Calculated properties

We ran HSE06 on r2SCAN geometries on an O atom (neighbours Ga at 1.82 Å (which has 4 O), Zn at 1.92 Å (4 O), In at 2.10 Å (4 O); 2.59 Å from the defect) at an O vacancy holding one H (charge -1; as H on metal; the missing O was bonded to 2 In, 1 Ga and 1 Zn; nearest metals In at 1.3 Å, In at 2.1 Å, Ga at 2.3 Å, Zn at 2.7 Å and Ga at 3.4 Å) in amorphous InGaZnO4 (cooled at 3 K/ps) (remark: such values missed their lab check; a learned potential made the glass; metals trap two of the electrons, and in HSE06 such forms are almost never as stable as charge +1) and found that its ¹⁷O quadrupole coupling constant (C_Q) is 4.96 MHz and its asymmetry η$_Q$ of the quadrupole coupling tensor is 0.47.